First-principles data

[PBEsol] tantalum niobium carbide TaNbC2 [No. 160], O substitutional on C (site 2 of 8), 12.5% O doping: density of states within about 0.4 eV of the Fermi level = 0.365 states/eV per atom